According to DFT-PBEsol, trigonal CdBe₂N₂ (P3̄m1, trigonal) has a lowest optical phonon at the zone centre (negative if imaginary) of 105.7 cm⁻¹, a mean electronic relative permittivity of 7.519 and a long-wavelength refractive index (mean over directions) of 2.742.

At the Stillinger-Weber (force field) level, orthorhombic Cd₃Hg₃Zn₂Se₈ (Cmm2, orthorhombic) (+2.4% biaxial strain in the (001) plane, other dimensions held) shows a lowest optical phonon at the zone centre (negative if imaginary) of 53.22 cm⁻¹.

According to PET-OMat-S (machine-learned potential), hexagonal HfTaAl₃C₄ (P6̄m2, hexagonal) has a lowest optical phonon at the zone centre (negative if imaginary) of 49.91 cm⁻¹.

At the SevenNet-0 (machine-learned potential) level, orthorhombic NaLaZr₂O₆ (Imm2, orthorhombic) (+1.2% biaxial strain in the (001) plane) shows a lowest optical phonon at the zone centre (negative if imaginary) of -38.63 cm⁻¹.

According to EAM (force field), tetragonal W₆PtAl (P4̄m2, tetragonal) has a lowest optical phonon at the zone centre (negative if imaginary) of 72.73 cm⁻¹.

At the PBE+D3(BJ) level, rhombohedral As₂SeTe₂ (R3m, rhombohedral) shows a lowest optical phonon at the zone centre (negative if imaginary) of 25.36 cm⁻¹.

At the PET-OMAD-S (machine-learned potential) level, trigonal TaNbVN₃ (P3m1, trigonal) shows a lowest optical phonon at the zone centre (negative if imaginary) of 142.3 cm⁻¹.

At the MACE-MPA-0 (machine-learned potential) level, orthorhombic Zr₂CoAuIn (Cmmm, orthorhombic) shows a lowest optical phonon at the zone centre (negative if imaginary) of 58.65 cm⁻¹.

According to MACE-MPA-0 (machine-learned potential), orthorhombic TiIrO₄ (Cmmm, orthorhombic) has a lowest optical phonon at the zone centre (negative if imaginary) of -174.4 cm⁻¹.

At the DFT-PBEsol level, pyrochlore La2Ti2O7 (Fd-3m) (+2% biaxial strain in the (001) plane) shows a lowest optical phonon at the zone centre (negative if imaginary) of -155.7 cm⁻¹.

At the GFN1-xTB (tight binding) level, rhombohedral ordered Ge₀.₂₅Si₀.₇₅ (R3m, rhombohedral) (+1.5% biaxial strain in the (0001) plane, other dimensions held) shows a lowest optical phonon at the zone centre (negative if imaginary) of 81.75 cm⁻¹.

At the DFT-PBEsol level, CsKNiF6 (F-43m) shows a lowest optical phonon at the zone centre (negative if imaginary) of 66.80 cm⁻¹.

At the SevenNet-l3i5 (machine-learned potential) level, trigonal CdZn₅OTe₅ (P3m1, trigonal) shows a lowest optical phonon at the zone centre (negative if imaginary) of -175.5 cm⁻¹.

At the Tersoff (force field) level, rhombohedral ordered Ge₀.₉Si₀.₁ (R3m, rhombohedral) shows a lowest optical phonon at the zone centre (negative if imaginary) of 61.21 cm⁻¹.

At the DFT-PBEsol level, trigonal ordered MgS₀.₆₂₅Se₀.₃₇₅ (P3m1, trigonal) shows a lowest optical phonon at the zone centre (negative if imaginary) of 26.85 cm⁻¹, a mean electronic relative permittivity of 4.396, a long-wavelength refractive index (mean over directions) of 2.097 and a birefringence (extraordinary less ordinary index) of 0.004.

At the SevenNet-0 (machine-learned potential) level, tetragonal Ga₄P₂AsSb (P4̄2m, tetragonal) shows a lowest optical phonon at the zone centre (negative if imaginary) of 71.49 cm⁻¹.